Simulation summary

## monoclinic KMgAgSe₂ (C2/m), Ca(Mg), 1 in 6
r²SCAN results
a: 6.466 angstrom
unit cell dimension b: 14.40 angstrom
lattice constant c: 6.089 angstrom
average distance from the impurity site to the 4 nearest atoms: 2.845 angstrom
change in cell volume per atom: 2.193 %

## hexagonal zirconium diselenide (P6₃mc)
HSE06+D3 results
a: 3.775 angstrom
lattice constant c: 12.80 angstrom
mass per unit volume: 5.238 g cm⁻³
mean nearest-neighbor separation: 2.683 angstrom
mean spacing of neighbouring layers: 6.402 angstrom
expt.: ZrSe2 (P-3m1): density = 5.47 g/cm³